{"compound": "tetragonal MgAu7Al2", "space_group": "I4/mmm", "method": "r²SCAN", "volume [Å³/atom]": 17.9}
{"compound": "Zr5FePt2", "space_group": "Pbam", "method": "r²SCAN", "net magnetic moment [μB/atom]": 0.00}
{"compound": "rhombohedral BaSnO3", "space_group": "R-3m", "system": "119Sn Mössbauer spectrum", "method": "r²SCAN", "mean isomer shift against CaSnO3 or SnO2 [mm/s]": 0.21}
{"compound": "tetragonal RhCuGe", "space_group": "P4/nmm", "method": "r²SCAN", "electrons per atom (filled shells, Ge 4p)": 2.9, "band centre from the Fermi level (filled shells, Ge 4p) [eV]": -4.76}
{"compound": "cubic Ra2PtPuO6", "space_group": "Fm-3m", "method": "r²SCAN+U", "electrons per atom (filled shells, O 2p)": 5.0, "band centre from the valence band top (filled shells, O 2p) [eV]": -2.95}
{"compound": "CaMn2SnO6", "space_group": "R3", "method": "r²SCAN+U", "elastic constant (C15) [GPa]": 9.8}
{"compound": "orthorhombic RbTl2CuO2", "space_group": "Pnnm", "method": "r²SCAN+rVV10", "electron mass (along a) [m_e]": 0.24, "electron mass (along b) [m_e]": 0.50, "electron mass (along c) [m_e]": 1.3}
{"compound": "YScCuAg", "space_group": "P4mm", "method": "r²SCAN", "absorption of a small sphere in water (400 to 700 nm) [μm²/μm³]": 29, "absorption of a small sphere in water (700 to 1350 nm) [μm²/μm³]": 8.0}
{"compound": "monoclinic FeNi", "space_group": "C2/m", "observed": "Fe0.5Ni0.5 (alloy, Fm-3m): ordered moment 2.54 μB (single crystal, for Fe, 300 K, disordered, neutron scattering), ordered moment 0.78 μB (single crystal, for Ni, 300 K, disordered, neutron scattering)", "method": "r²SCAN", "site moments (Fe) [μB]": 2.88, "site moments (Ni) [μB]": 0.78}
{"compound": "monoclinic Cu3Mg3(AsO4)4", "space_group": "P21/c", "method": "r²SCAN+U", "mean Bader charge (Cu) [e]": 1.27, "mean Bader charge (Mg) [e]": 1.78, "mean Bader charge (As) [e]": 2.85, "mean Bader charge (O) [e]": -1.28}
{"compound": "cubic Na2CdPb", "space_group": "F-43m", "method": "HSE", "calculated band gap with spin-orbit coupling [eV]": 0.00}
{"compound": "CoTeSe", "space_group": "P3m1", "method": "r²SCAN+rVV10", "reflectance (450 nm) [%]": 51, "reflectance (550 nm) [%]": 53, "reflectance (633 nm) [%]": 51, "reflectance (650 nm) [%]": 49}
{"compound": "monoclinic PtAgAu", "space_group": "C2/m", "method": "r²SCAN", "states at the Fermi level [per eV per atom]": 0.40}
{"compound": "tetragonal Sr3CrSbO7", "space_group": "I4mm", "method": "r²SCAN+U", "bulk over shear modulus": 1.61, "longitudinal sound speed [km/s]": 6.52, "transverse sound speed [km/s]": 3.80, "mean sound speed [km/s]": 4.22, "Debye temperature [K]": 528, "minimum lattice thermal conductivity [W/(m K)]": 1.4}
{"compound": "cubic Gd4RhIn", "space_group": "F-43m", "method": "r²SCAN", "states at the Fermi level per eV per atom of its element (Gd 5d)": 0.74, "states at the Fermi level per eV per atom of its element (Gd 4f)": 0.035, "states at the Fermi level per eV per atom of its element (Rh 4d)": 0.20, "states at the Fermi level per eV per atom of its element (In 5s)": 0.023, "states at the Fermi level per eV per atom of its element (In 5p)": 0.54}
{"compound": "Co2RhTe6", "space_group": "C2/m", "method": "r²SCAN", "formation energy [eV/atom]": -0.25}
{"compound": "AgMg2AlSe4", "space_group": "I-42m", "method": "GW (G0W0 from r²SCAN)", "calculated band gap [eV]": 3.44}
{"compound": "orthorhombic Mg2Cu3Ga4", "space_group": "Fmmm", "method": "r²SCAN", "field gradient Vzz (Mg) [×10²¹ V/m²]": -0.39, "field gradient's asymmetry (Mg)": 0.45, "quadrupole coupling size (Mg) [MHz]": 1.88, "highest NQR line (Mg) [MHz]": 0.543, "field gradient Vzz (Ga) [×10²¹ V/m²]": -6.81, "field gradient's asymmetry (Ga)": 0.72}
{"compound": "LiMoO2(PO4)", "space_group": "Pbcn", "method": "r²SCAN", "field gradient Vzz (Li) [×10²¹ V/m²]": -0.08, "field gradient's asymmetry (Li)": 0.90, "quadrupole coupling size (Li) [MHz]": 0.077, "highest NQR line (Li) [MHz]": 0.044, "field gradient Vzz (Mo) [×10²¹ V/m²]": 9.74, "field gradient's asymmetry (Mo)": 0.92}
{"compound": "rhombohedral Sr2Zr7O16", "space_group": "R-3", "method": "r²SCAN", "calculated least direct gap slope with log volume [eV]": -2.77, "hydrostatic bulk modulus [GPa]": 187}
{"compound": "monoclinic Ba3Au2P4", "space_group": "C2/m", "method": "r²SCAN+rVV10", "mean Bader charge (Ba) [e]": 1.29, "mean Bader charge (Au) [e]": -0.58, "mean Bader charge (P) [e]": -0.68}
{"compound": "monoclinic TiV6Mo2", "space_group": "C2/m", "method": "r²SCAN", "elastic constant (C11) [GPa]": 252, "elastic constant (C12) [GPa]": 97.5, "elastic constant (C13) [GPa]": 119, "elastic constant (C22) [GPa]": 275, "elastic constant (C23) [GPa]": 105, "elastic constant (C33) [GPa]": 253}
{"compound": "orthorhombic RbAs", "space_group": "P212121", "method": "r²SCAN+rVV10", "mean electron effective mass [m_e]": 0.50}
{"compound": "hexagonal TiCrNi6", "space_group": "P-6m2", "method": "r²SCAN", "field gradient Vzz (Ti) [×10²¹ V/m²]": -0.96, "field gradient's asymmetry (Ti)": 0.00, "quadrupole coupling size (Ti) [MHz]": 5.73, "highest NQR line (Ti) [MHz]": 1.23, "field gradient Vzz (Cr) [×10²¹ V/m²]": -0.38, "field gradient's asymmetry (Cr)": 0.00}